compound, symmetry, functional, energy relative to the P21/c phase [meV/atom]
rutile hafnia, "P4₂/mnm, no. 136", PBEsol, 56.45